Computed values

diamond-cubic Ge (space group Fd-3m), Ga on Ge's site next to S on Ge's site, at the measured lattice, charge 0, spin 1/2, about C3v symmetry, nucleus: Ge with 4 Ge at 2.45 to 2.46 Å, 2.45 Å from the atom with the most spin, mean of 6 alike by PBEsol on HSE06 geometries (remark: the cell is far too small for this state; sensitive to the k-mesh; the isotropic part lacks core polarization) => ⁷³Ge isotropic HF parameter a -7.96 MHz, uniaxial part (A∥ − A_iso)/2 of the Ge-73 hyperfine tensor -0.30 MHz
monoclinic HfO2 (space group P21/c), Rh on Hf's site, charge +1, spin 1, about C1 symmetry, nucleus: O with 1 Rh at 1.90 Å and 2 Hf at 2.12 Å, 1.9 Å from the atom with the most spin by r²SCAN on HSE06 geometries => eQV_zz/h at the ¹⁷O nucleus -6.24 MHz, spin-up minus spin-down electron count in the atom's Voronoi cell 0.109 electrons
beta-Ga2O3 (space group C2/m), Hf on Ga's site next to Li on Ga's site, charge +1, spin 1, on the Ga site with 4 O at a mean 1.84 Å and the Ga site with 6 O at a mean 2.00 Å, about C1 symmetry, nucleus: Li with 4 O at 1.82 to 1.94 Å, part of the defect, 1.94 Å from the atom with the most spin by PBEsol on HSE06 geometries => a_iso(⁷Li) -2.73 MHz, axial component b of the ⁷Li hyperfine tensor (A∥ = A_iso + 2b) -1.07 MHz, CQ(⁷Li) 0.10 MHz, spin-up minus spin-down electron count in the atom's Voronoi cell -0.005 electrons
Dy2O3 (space group Ia-3), interstitial Ti by r²SCAN => shortest Ti–O separation, defect charge +3 2.00 Å, shortest Ti–O separation, defect charge +2 2.17 Å, shortest Ti–O separation, defect charge +1 2.25 Å, shortest Ti–O separation, defect charge 0 2.26 Å
diamond cubic Si (space group Fd-3m), S on Si's site next to interstitial Ni, charge +2, C1 symmetry by r²SCAN => defect bond length d_S-Ni from a single-k-point calculation in the 64-site supercell 2.152 Å, net μ_spin 0 μB
c-diindium trioxide, Au incorporated on the In sublattice, 6-coordinate In site, mean In–O bond length 2.18 Å, spin-only moments 0 μB (charge +2) and 1 μB (charge +1) by DD-r²SCAN (remark: one charge is never the lowest (negative U); such values missed their lab check) => Franck–Condon energy EFC in final charge state +2, from the ground-state geometry of initial charge state +1 1.36 eV, electron–phonon coupling strength (Huang–Rhys factor) in charge state +2, from the geometry of charge state +1 26, accepting-mode phonon energy ħΩ for charge state +2, along the +2/+1 configuration coordinate 50 meV, Franck–Condon energy EFC in final charge state +1, from the ground-state geometry of initial charge state +2 1.36 eV, electron–phonon coupling strength (Huang–Rhys factor) in charge state +1, from the geometry of charge state +2 33, accepting-mode phonon energy ħΩ for charge state +1, along the +2/+1 configuration coordinate 38 meV
zirconium(III) nitride (ZrN) (space group Fm-3m, No. 225), Rh diffusing by the vacancy mechanism, substitutional on the Zr site, paired with V_Zr by optB86b-vdW on r²SCAN geometries (remark: not checked against measurements) => solute–vacancy binding energy (positive = attractive) -0.01 eV
product complex of the gas-phase protolysis ScCp2Cl + HI → ScCp2I + HCl, 2S+1 = 1 by PW6B95-D3(BJ)//ωB97X-D3(BJ) (remark: not checked against measurements) => enthalpy relative to the separated reactants at 298 K -43.8 kJ mol⁻¹